Calculated properties

Within ωB97X-D3(BJ), gaseous Rh(PH3)⁺ (triplet, cation of: (phosphine)rhodium) is found to have a R_Rh–P of 2.297 Å.